Computed values

We ran PBEsol on GaRuMg in Amm2, no. 38 and found that its bulk modulus is 134 GPa.
When Fe3InSn2 in Cmmm is calculated with PET-OMat-S (machine-learned potential) (remark: not the ground state), the bulk modulus is 93 GPa.